Relaxed structures from a DFT study of these cases:
- an O vacancy with added NH near the interface of Al2O3 on cation-terminated In0.5Ga0.5As(001)
- an O vacancy near the interface of Al2O3 on cation-terminated In0.5Ga0.5As(001)

They can include metastable forms and reference structures, such as a clean host or a free molecule. Learned potentials proposed many of the starting structures, and made any amorphous part.

A periodic cell (Al58As48Ga28H3In28NO97), relaxed in r2SCAN:
263
Lattice="11.849 0 0 0 11.7451 0 0.4268 0.5867 31.418" pbc="T T T"
In 6.543 5.67 0.017
In 0.541 0.1 0.122
Ga 9.092 3.132 0.065
O 7.889 10.58 0.157
Ga 2.704 3.332 0.26
In 11.428 6.61 0.276
In 6.144 0.064 0.459
Ga 2.96 9.155 0.882
Ga 8.993 9.273 0.885
As 4.407 4.777 1.514
As 7.663 1.823 1.643
As 10.259 4.709 1.647
As 1.56 7.473 1.829
As 7.543 7.482 1.771
As 1.722 1.699 1.853
As 10.574 10.789 1.893
As 4.446 10.645 2.024
In 0.062 3.244 3.126
In 5.947 3.292 3.071
Ga 9.043 0.39 3.223
Ga 3.117 6.102 3.199
Ga 8.905 6.083 3.248
In 6.022 8.988 3.311
In 0.111 9.127 3.329
Ga 3.035 0.367 3.417
As 1.702 4.662 4.639
As 7.659 10.576 4.629
As 4.488 1.831 4.72
As 10.323 1.867 4.715
As 7.536 4.651 4.695
As 4.343 7.618 4.74
As 10.314 7.592 4.674
As 1.703 10.572 4.801
In 6.058 0.281 6.144
In 0.113 6.159 6.128
Ga 8.98 9.106 6.13
In 11.904 0.341 6.168
Ga 3.056 3.248 6.159
Ga 8.937 3.259 6.192
In 5.995 6.166 6.174
Ga 3.042 9.113 6.244
As 1.683 1.793 7.624
As 4.394 4.709 7.638
As 10.334 4.726 7.62
As 7.597 7.672 7.609
As 4.432 10.601 7.642
As 10.316 10.582 7.611
As 7.602 1.77 7.652
As 1.655 7.643 7.655
Ga 3.041 0.325 9.092
Ga 8.971 0.299 9.1
In 11.921 3.247 9.102
In 5.995 3.25 9.112
Ga 3.038 6.177 9.089
Ga 8.978 6.214 9.071
In 6.008 9.124 9.116
In 11.893 9.126 9.111
As 7.606 4.762 10.536
As 1.643 10.618 10.547
As 4.39 1.794 10.576
As 10.334 1.763 10.567
As 1.656 4.748 10.551
As 4.412 7.62 10.551
As 10.312 7.65 10.592
As 7.605 10.594 10.575
Ga 2.993 9.088 11.942
In 6.036 0.358 12.033
Ga 3.014 3.293 12.004
Ga 8.976 3.291 11.978
In 11.917 0.318 12.092
In 6.042 6.213 12.071
In 11.936 6.198 12.071
Ga 8.932 9.111 12.056
As 4.369 10.557 13.333
As 1.628 1.908 13.499
As 7.605 1.902 13.47
As 4.401 4.735 13.485
As 10.324 4.713 13.503
As 1.666 7.704 13.517
As 10.295 10.553 13.515
As 7.602 7.667 13.6
Ga 3.033 0.309 14.718
Ga 8.961 0.397 14.872
Ga 3.062 6.222 14.933
In 5.903 9.202 14.932
In 5.948 3.277 15.007
Ga 9.047 6.169 15.046
In 11.884 3.339 15.1
In 11.789 9.007 15.054
As 1.596 10.721 16.16
As 4.472 1.518 16.277
As 7.471 10.817 16.276
As 10.341 1.697 16.466
As 7.641 4.632 16.505
As 1.762 4.808 16.476
As 4.427 7.644 16.496
As 10.45 7.411 16.654
Ga 8.996 9.244 17.389
Ga 2.965 2.887 17.537
Ga 2.818 9.181 17.557
In 6.519 6.567 17.811
In 12.087 0.368 17.928
H 6.704 8.998 17.854
Ga 8.857 2.921 17.957
In 6.079 0.459 18.19
O 9.958 10.535 18.317
O 1.288 8.428 18.374
N 7.404 8.458 18.368
O 1.554 2.041 18.467
In 0.95 6.329 18.492
O 7.859 1.528 18.872
O 4.161 3.425 18.874
H 9.584 3.739 19.058
O 2.924 10.211 19.145
O 3.019 6.182 19.5
O 4.5 0.815 19.643
Al 4.283 4.962 19.672
O 5.796 5.896 19.679
O 0.72 4.46 19.773
Al 1.229 9.614 19.76
O 5.75 10.274 19.862
Al 1.194 2.799 20.008
Al 9.995 10.43 20.027
O 0.558 11.422 19.963
Al 7.073 9.164 20.064
Al 4.133 10.913 20.222
O 11.319 9.318 20.373
Al 8.11 1.472 20.636
Al 4.43 2.401 20.558
O 12.03 6.835 20.564
O 11.557 2.238 20.828
O 8.648 9.57 20.82
O 6.378 2.415 20.912
O 9.76 12.031 20.901
O 2.169 8.57 21.005
O 2.566 2.789 21.116
Al 2.84 6.954 21.057
O 4.502 4.185 21.25
Al 0.49 5.305 21.264
O 6.926 7.932 21.319
Al 5.953 6.478 21.351
Al 11.684 0.517 21.452
O 8.78 2.979 21.491
Al 11.362 8.09 21.569
O 3.331 10.718 21.903
O 7.491 12.062 21.883
Al 10.482 3.125 21.972
Al 7.132 3.637 21.985
O 4.357 6.864 21.965
O 2.07 5.638 22.057
O 4.432 1.347 22.188
O 10.927 4.837 22.208
O 6.907 5.357 22.348
Al 3.065 4.061 22.41
O 9.906 7.443 22.369
Al 8.361 8.462 22.363
O 1.308 0.831 22.474
Al 6.103 1.175 22.598
Al 2.276 9.352 22.595
Al 9.08 11.477 22.733
Al 3.009 0.5 22.812
O 0.453 8.872 22.84
O 10.956 11.272 22.862
O 11.089 2.354 23.396
O 6.754 2.688 23.401
Al 10.242 6.016 23.454
O 8.662 9.886 23.479
O 1.614 3.709 23.596
O 4.181 4.689 23.708
O 3.001 8.141 23.679
Al 1.054 2.018 23.821
Al 3.807 6.516 23.797
O 7.69 7.652 23.836
Al 11.888 10.223 23.915
O 8.99 1.043 23.971
Al 7.186 5.999 24.061
O 8.916 5.157 24.2
O 1.857 10.35 24.18
O 6.266 12.174 24.34
O 2.87 1.328 24.376
O 11.736 6.321 24.395
Al 7.485 1.669 24.614
O 5.362 6.81 24.621
Al 1.188 5.08 24.697
Al 10.377 1.69 24.992
Al 8.292 8.934 25.017
Al 2.46 8.962 25.149
Al 5.06 4.539 25.233
O 2.626 5.944 25.207
O 12.144 1.351 25.272
O 6.802 4.762 25.269
O 6.426 9.538 25.318
O 11.029 9.584 25.293
O 9.546 7.55 25.515
Al 8.548 4.139 25.707
Al 11.446 7.752 25.687
O 10.281 3.373 25.836
Al 5.461 8.15 25.811
Al 6.137 11.204 25.839
Al 3.739 1.428 25.908
O 7.92 2.489 26.04
O 4.685 2.965 25.996
O 1.276 8.294 26.23
O 3.795 8.692 26.247
O 1.075 4.279 26.296
O 9.794 0.509 26.353
O 4.626 11.764 26.523
O 8.624 9.694 26.644
Al 10.316 10.509 26.745
Al 0.798 1.01 26.887
O 4.537 5.34 26.853
Al 2.644 5.082 27.002
O 11.177 6.545 27.041
Al 9.412 6.648 27.032
O 6.573 7.466 27.044
O 2.447 1.458 27.148
Al 11.476 3.653 27.122
O 12.15 11.144 27.116
O 8.71 5.063 27.239
O 7 12.04 27.198
Al 8.488 1.302 27.427
Al 2.651 8.055 27.629
Al 4.881 3.645 27.753
O 11.601 2.047 27.9
O 1.947 6.422 27.976
Al 7.636 8.846 27.991
Al 5.602 6.339 28.106
O 3.132 3.791 28.207
O 10.833 9.453 28.24
O 8.881 7.48 28.425
O 6.044 9.715 28.385
Al 5.459 12.063 28.354
O 4.954 2.065 28.48
O 8.674 2.697 28.55
O 6.244 4.641 28.486
Al 12.135 6.201 28.453
O 4.185 7.516 28.466
Al 7.988 4.266 28.723
O 11.794 4.486 28.703
O 2.007 9.477 28.718
Al 0.412 10.356 28.654
Al 3.127 1.929 28.781
O 9.292 12.093 28.892
O 3.749 11.872 29.145
Al 10.703 1.323 29.29
Al 5.234 8.566 29.426
Al 9.982 8.469 29.461
O 8.434 9.516 29.479
O 6.265 7.143 29.713
O 11.447 7.186 29.673
Al 3.069 10.449 29.783
Al 8.12 11.168 29.819
O 11.838 11.711 29.769
O 6.549 11.997 29.835
O 1.753 2.111 29.93
Al 0.679 3.526 30.041
O 8.339 4.795 30.43
O 10.926 2.659 30.566
O 4.239 9.374 30.603
H 4.152 3.247 30.701
O 1.526 4.649 31.076
O 10.437 8.799 31.181
O 2.188 10.76 31.268

A periodic cell (Al58As48Ga28H3In28NO97), relaxed in r2SCAN:
263
Lattice="11.849 0 0 0 11.7451 0 0.4268 0.5867 31.418" pbc="T T T"
In 6.552 5.597 0.041
In 0.497 0.069 0.115
Ga 9.094 3.081 0.078
O 7.91 10.599 0.115
Ga 2.684 3.279 0.243
In 11.444 6.599 0.314
In 6.154 0.057 0.425
Ga 8.994 9.271 0.849
Ga 2.949 9.168 0.901
As 4.389 4.739 1.518
As 7.652 1.805 1.662
As 10.257 4.687 1.651
As 1.701 1.673 1.847
As 7.55 7.473 1.75
As 1.564 7.479 1.859
As 10.557 10.775 1.906
As 4.46 10.653 2.018
In 0.07 3.239 3.134
In 5.941 3.284 3.092
Ga 9.039 0.386 3.241
Ga 3.127 6.095 3.207
Ga 8.906 6.085 3.248
In 6.035 8.986 3.301
Ga 3.04 0.369 3.415
In 0.104 9.13 3.352
As 7.655 10.577 4.645
As 4.481 1.832 4.742
As 10.326 1.872 4.723
As 1.703 4.664 4.651
As 7.535 4.663 4.702
As 4.353 7.625 4.737
As 10.306 7.595 4.693
As 1.706 10.584 4.809
In 0.118 6.168 6.142
In 6.063 0.292 6.164
In 11.914 0.36 6.183
Ga 3.06 3.263 6.183
Ga 8.948 3.278 6.195
In 6.001 6.185 6.187
Ga 3.053 9.124 6.244
Ga 8.98 9.121 6.155
As 10.335 4.744 7.639
As 7.59 7.695 7.636
As 10.323 10.61 7.63
As 1.684 1.816 7.651
As 7.615 1.797 7.657
As 4.401 4.735 7.659
As 1.667 7.657 7.659
As 4.433 10.611 7.656
Ga 3.054 0.346 9.108
Ga 8.983 0.343 9.12
In 6.027 3.29 9.123
In 11.928 3.281 9.133
Ga 3.047 6.209 9.116
Ga 8.982 6.242 9.09
In 11.916 9.153 9.111
In 6.004 9.15 9.153
As 4.426 1.821 10.566
As 10.338 1.812 10.608
As 1.662 4.791 10.583
As 7.612 4.81 10.575
As 4.402 7.657 10.602
As 10.326 7.691 10.589
As 1.658 10.638 10.566
As 7.607 10.645 10.586
Ga 3.063 3.323 11.987
Ga 8.991 3.36 12.033
Ga 2.992 9.136 12.008
Ga 8.951 9.165 12.041
In 11.93 0.34 12.102
In 6.052 0.409 12.067
In 6.041 6.258 12.123
In 11.937 6.26 12.095
As 4.401 10.599 13.385
As 1.708 1.898 13.451
As 7.623 1.954 13.51
As 4.4 4.757 13.512
As 10.279 10.607 13.533
As 10.349 4.795 13.566
As 1.623 7.77 13.593
As 7.619 7.771 13.597
Ga 3.087 0.359 14.78
Ga 8.989 0.463 14.927
Ga 3.043 6.25 14.947
In 12.017 3.351 15.006
In 5.983 9.315 15.007
In 5.95 3.3 15.056
Ga 8.991 6.275 15.056
In 11.745 9.121 15.13
As 1.597 10.796 16.245
As 4.51 1.55 16.376
As 10.487 1.761 16.397
As 4.486 7.646 16.417
As 7.438 11.027 16.403
As 1.758 4.823 16.488
As 7.618 4.786 16.476
As 10.239 7.654 16.773
Ga 2.815 9.076 17.428
Ga 3.05 3.002 17.601
Ga 8.574 9.359 17.713
Ga 9.144 3.272 17.759
In 6.513 6.679 17.883
In 0.42 0.612 18.029
In 0.296 6.222 18.237
O 1.482 7.967 18.189
H 6.289 9.086 18.2
In 6.067 0.618 18.516
O 1.61 2.256 18.607
H 10.042 4.225 18.636
N 7.074 8.563 18.591
O 8.194 1.985 18.678
O 4.349 3.328 18.903
O 2.705 10.014 19.12
O 8.717 10.452 19.283
O 4.023 0.793 19.542
O 3.532 5.9 19.592
Al 1.313 8.924 19.641
O 0.779 4.755 19.797
Al 4.824 4.78 19.751
O 6.218 5.888 19.82
O 5.588 10.468 19.83
O 11.502 9.427 19.93
O 11.626 11.889 19.959
Al 1.211 3.09 20.087
Al 3.881 10.881 20.136
Al 10.234 10.733 20.171
Al 7.192 9.822 20.344
Al 8.342 1.71 20.386
O 11.731 7.055 20.473
O 6.591 1.391 20.563
Al 4.338 2.238 20.551
O 11.527 2.604 20.835
Al 3.162 6.775 20.984
O 2.292 8.27 20.98
O 2.718 3.083 21.143
O 5.345 3.711 21.094
O 9.533 0.589 21.153
O 8.656 3.256 21.336
Al 0.44 5.639 21.259
Al 6.27 6.767 21.376
O 7.208 8.28 21.367
Al 10.985 8.403 21.4
O 9.6 9.646 21.522
Al 11.455 0.922 21.656
O 3.109 10.636 21.814
Al 6.928 3.74 21.907
O 7.336 11.031 21.866
Al 10.366 3.364 21.956
O 4.598 6.902 22.004
O 4.458 1.11 22.069
O 2.099 5.717 22.051
Al 6.196 0.675 22.271
O 1.314 1.017 22.335
O 10.994 4.978 22.284
O 6.986 5.465 22.391
O 9.889 7.409 22.509
Al 2.169 9.223 22.505
Al 2.835 4.119 22.582
Al 8.487 8.531 22.627
O 0.361 8.983 22.588
Al 2.953 0.435 22.745
Al 9.061 11.239 22.729
O 6.745 2.39 22.993
O 10.973 11.393 22.955
O 10.989 2.282 23.225
O 4.18 4.687 23.551
Al 10.269 6.067 23.563
O 1.479 3.737 23.675
Al 3.829 6.532 23.734
O 2.928 8.08 23.668
O 8.883 0.939 23.846
Al 1.043 2.006 23.816
O 8.732 9.844 23.84
Al 11.837 10.183 23.862
O 7.61 7.627 23.954
Al 7.277 5.934 24.09
O 1.796 10.278 24.141
O 6.223 12.035 24.217
O 2.821 1.334 24.294
O 8.962 5.118 24.256
Al 7.373 1.602 24.404
O 11.757 6.365 24.501
Al 1.132 5.101 24.81
O 5.269 6.684 24.751
Al 10.279 1.562 24.869
Al 2.428 8.936 25.143
O 12.073 1.329 25.204
O 6.763 4.649 25.184
Al 4.982 4.673 25.215
O 2.676 5.809 25.225
Al 8.207 8.856 25.2
O 11.068 9.511 25.296
O 6.371 9.464 25.416
O 9.514 7.493 25.599
Al 8.523 4.029 25.691
Al 3.702 1.445 25.841
O 10.241 3.264 25.786
Al 11.425 7.743 25.785
Al 6.081 11.168 25.759
O 7.855 2.372 25.869
O 4.576 3.034 25.923
Al 5.417 8.075 25.899
O 1.284 8.239 26.265
O 3.757 8.659 26.257
O 9.749 12.157 26.256
O 1.018 4.251 26.355
O 4.579 11.769 26.431
Al 10.292 10.441 26.733
Al 0.74 0.972 26.824
O 8.609 9.617 26.776
O 4.52 5.327 26.927
Al 2.627 5.026 27.045
O 2.394 1.435 27.077
Al 11.396 3.586 27.116
O 11.156 6.494 27.104
Al 9.391 6.566 27.094
O 6.57 7.392 27.1
O 12.106 11.112 27.112
O 6.943 11.962 27.15
O 8.682 4.974 27.223
Al 8.44 1.209 27.311
Al 2.624 8.015 27.644
Al 4.856 3.615 27.716
O 11.549 1.979 27.87
O 1.93 6.369 28.008
Al 7.629 8.756 28.091
O 3.107 3.73 28.213
Al 5.58 6.285 28.168
O 10.847 9.358 28.226
Al 5.445 12.034 28.311
O 4.922 2.018 28.396
O 8.601 2.606 28.429
O 6.224 4.575 28.503
Al 12.122 6.121 28.499
O 8.87 7.38 28.508
O 4.165 7.494 28.486
O 6.064 9.643 28.471
Al 0.393 10.31 28.645
Al 3.09 1.872 28.723
Al 7.957 4.173 28.711
O 11.729 4.411 28.712
O 1.988 9.444 28.731
O 9.268 12.008 28.802
O 3.733 11.823 29.087
Al 10.664 1.238 29.256
Al 10.005 8.405 29.488
Al 5.207 8.514 29.48
O 8.457 9.446 29.551
O 11.448 7.117 29.719
O 6.223 7.078 29.764
Al 3.054 10.423 29.783
Al 8.099 11.117 29.777
O 11.794 11.646 29.769
O 6.538 11.98 29.8
O 1.725 2.038 29.894
Al 0.646 3.448 30.025
O 8.329 4.695 30.417
O 10.886 2.576 30.546
O 4.208 9.349 30.628
H 4.146 3.204 30.693
O 1.502 4.577 31.047
O 10.486 8.793 31.193
O 2.189 10.768 31.269

A periodic cell (Al58As48Ga28H3In28NO97), relaxed in r2SCAN:
263
Lattice="11.849 0 0 0 11.7451 0 0.4268 0.5867 31.418" pbc="T T T"
In 6.541 5.626 0.022
In 0.478 0.108 0.064
Ga 9.11 3.131 0.101
O 7.892 10.594 0.133
Ga 2.677 3.306 0.244
In 11.444 6.604 0.277
In 6.147 0.062 0.457
Ga 2.926 9.169 0.863
Ga 8.99 9.275 0.854
As 4.398 4.741 1.516
As 7.664 1.811 1.659
As 10.272 4.71 1.663
As 7.55 7.467 1.749
As 1.696 1.666 1.83
As 1.563 7.467 1.832
As 10.565 10.779 1.888
As 4.441 10.631 2.009
In 0.067 3.22 3.123
In 5.94 3.27 3.078
Ga 9.038 0.367 3.225
Ga 3.123 6.083 3.19
Ga 8.901 6.075 3.246
In 6.018 8.964 3.286
In 0.1 9.115 3.32
Ga 3.025 0.349 3.399
As 1.708 4.637 4.635
As 7.654 10.543 4.625
As 4.48 1.801 4.72
As 10.326 1.841 4.715
As 7.538 4.63 4.694
As 4.352 7.593 4.732
As 10.314 7.573 4.678
As 1.704 10.548 4.795
In 6.055 0.247 6.135
In 0.114 6.127 6.119
Ga 8.975 9.078 6.131
In 11.905 0.312 6.163
Ga 3.057 3.221 6.158
Ga 8.939 3.23 6.185
In 5.992 6.137 6.17
Ga 3.046 9.081 6.23
As 7.609 1.73 7.645
As 1.687 1.759 7.625
As 4.399 4.676 7.644
As 10.339 4.688 7.616
As 1.668 7.601 7.646
As 7.596 7.634 7.611
As 10.322 10.549 7.612
As 4.438 10.558 7.638
Ga 3.05 0.281 9.08
Ga 8.976 0.262 9.1
In 6.007 3.209 9.105
In 11.924 3.211 9.1
Ga 3.041 6.138 9.097
Ga 8.978 6.168 9.061
In 6.005 9.079 9.118
In 11.905 9.08 9.092
As 7.617 4.715 10.54
As 1.659 10.564 10.535
As 4.404 1.741 10.562
As 10.343 1.725 10.574
As 1.659 4.705 10.562
As 4.413 7.579 10.572
As 10.331 7.593 10.57
As 7.616 10.54 10.573
In 6.045 0.304 12.022
Ga 3.027 3.229 11.988
Ga 8.987 3.252 11.992
Ga 8.959 9.045 12.029
Ga 2.994 9.051 11.961
In 11.935 0.259 12.069
In 11.927 6.149 12.078
In 6.041 6.151 12.075
As 4.386 10.512 13.351
As 1.653 1.826 13.481
As 7.624 1.836 13.462
As 10.355 4.649 13.546
As 4.399 4.661 13.477
As 1.641 7.664 13.536
As 10.311 10.493 13.494
As 7.649 7.595 13.579
Ga 3.066 0.275 14.745
Ga 8.994 0.33 14.855
Ga 3.022 6.133 14.903
In 5.973 9.144 14.891
In 5.956 3.194 14.991
In 11.931 3.225 15.106
Ga 9.018 6.076 15.067
In 11.795 9.006 15.078
As 1.624 10.693 16.214
As 4.487 1.484 16.328
As 7.461 10.828 16.27
As 4.492 7.507 16.355
As 10.383 1.573 16.487
As 7.663 4.503 16.503
As 1.758 4.73 16.484
As 10.355 7.462 16.697
Ga 2.917 9.024 17.396
Ga 8.72 9.153 17.477
Ga 3.07 2.932 17.623
In 6.452 6.367 17.797
H 6.388 8.795 17.764
In 0.447 0.484 18.016
Ga 8.902 2.811 17.995
O 1.532 8.002 18.154
In 6.08 0.442 18.287
In 0.473 6.203 18.306
N 7.137 8.303 18.252
O 1.623 2.14 18.574
O 7.872 1.5 18.927
O 4.346 3.341 18.937
H 9.662 3.712 19.005
O 2.858 10.008 19.08
O 8.782 10.161 19.135
O 3.419 6.038 19.508
O 4.306 0.73 19.582
Al 1.39 8.995 19.586
O 5.76 10.338 19.732
O 0.758 4.638 19.761
Al 4.608 4.837 19.79
O 6.123 5.784 19.809
Al 7.239 9.359 19.809
O 11.544 9.35 19.849
O 11.691 11.779 19.951
Al 1.172 2.966 20.066
Al 10.231 10.649 20.13
Al 4.051 10.818 20.149
O 11.804 6.962 20.469
Al 4.387 2.253 20.576
Al 8.047 1.478 20.747
O 11.492 2.514 20.819
O 6.3 2.2 20.893
Al 3.14 6.821 20.994
O 2.291 8.319 20.951
O 9.613 0.498 21.116
O 2.62 2.936 21.087
Al 0.494 5.522 21.248
O 7.253 8.207 21.19
Al 11.046 8.349 21.343
O 4.777 4.019 21.378
Al 6.244 6.711 21.354
O 9.632 9.553 21.421
O 8.596 3.102 21.497
Al 11.459 0.857 21.633
O 3.209 10.624 21.795
Al 10.326 3.293 21.944
Al 6.738 3.692 21.903
O 7.384 11.925 21.919
O 2.163 5.668 21.988
O 4.597 6.937 21.981
O 4.335 1.191 22.167
O 10.996 4.914 22.235
O 1.282 0.931 22.388
Al 3.101 4.083 22.436
O 6.962 5.439 22.365
O 9.937 7.396 22.476
Al 8.54 8.556 22.504
O 0.374 9.049 22.535
Al 2.188 9.249 22.47
Al 6.018 1.086 22.602
Al 9.018 11.494 22.807
Al 2.901 12.106 22.823
O 10.901 11.446 23.032
O 11.043 2.322 23.25
O 6.551 2.696 23.353
Al 10.316 6.031 23.493
O 1.638 3.751 23.608
O 2.921 8.103 23.634
O 4.193 4.752 23.697
O 8.586 9.967 23.675
Al 1.075 2.064 23.793
Al 3.845 6.561 23.803
O 7.64 7.689 23.833
Al 11.842 10.228 23.823
O 8.868 1.169 23.949
Al 7.302 5.991 24.049
O 1.829 10.337 24.071
O 8.984 5.178 24.243
O 6.2 0.458 24.372
O 2.831 1.291 24.358
O 11.79 6.361 24.443
Al 7.36 1.777 24.599
Al 1.219 5.108 24.732
O 5.321 6.808 24.732
Al 10.345 1.675 24.899
Al 8.206 8.939 25.1
Al 2.437 8.981 25.099
O 12.124 1.447 25.234
Al 5.072 4.643 25.242
O 11.052 9.554 25.24
O 6.832 4.78 25.251
O 2.666 5.942 25.254
O 6.384 9.541 25.392
O 9.504 7.562 25.557
Al 8.567 4.137 25.711
Al 11.435 7.768 25.707
O 10.268 3.353 25.783
Al 6.106 11.222 25.849
Al 3.724 1.457 25.884
Al 5.428 8.155 25.895
O 4.66 3.019 25.965
O 7.858 2.515 26.068
O 1.277 8.312 26.214
O 3.761 8.752 26.22
O 9.778 0.493 26.272
O 1.068 4.299 26.311
O 4.599 11.795 26.538
O 8.618 9.696 26.699
Al 10.313 10.501 26.702
Al 0.77 1.042 26.843
O 4.565 5.353 26.905
Al 2.652 5.101 27.023
O 2.425 1.484 27.125
Al 11.45 3.66 27.091
Al 9.406 6.645 27.058
O 11.17 6.561 27.054
O 6.599 7.466 27.084
O 12.125 11.168 27.066
O 6.973 12.044 27.204
O 8.753 5.034 27.258
Al 8.486 1.268 27.366
Al 2.628 8.09 27.6
Al 4.889 3.655 27.737
O 11.578 2.062 27.871
O 1.947 6.446 27.986
Al 7.652 8.83 28.036
Al 5.627 6.325 28.13
O 3.136 3.804 28.211
O 10.844 9.444 28.214
O 4.191 7.552 28.411
O 6.075 9.704 28.441
Al 5.441 12.093 28.354
O 4.943 2.082 28.468
O 8.83 2.655 28.539
O 6.297 4.605 28.478
Al 12.136 6.199 28.453
O 8.887 7.456 28.469
Al 12.234 10.408 28.623
Al 8.042 4.211 28.723
O 11.774 4.488 28.689
O 1.983 9.516 28.691
Al 3.109 1.947 28.76
O 9.258 12.039 28.818
O 3.736 11.893 29.147
Al 10.578 1.405 29.227
Al 5.214 8.558 29.435
Al 10.011 8.468 29.463
O 8.454 9.493 29.524
O 6.209 7.108 29.747
O 11.455 7.178 29.683
O 11.769 11.765 29.722
Al 3.045 10.466 29.766
Al 8.096 11.152 29.791
O 6.539 12.019 29.832
O 1.744 2.125 29.918
Al 0.658 3.529 30.023
O 8.346 4.743 30.437
O 10.91 2.67 30.571
O 4.198 9.373 30.59
H 4.146 3.245 30.694
O 1.506 4.646 31.069
O 10.472 8.807 31.184
O 2.152 10.773 31.249
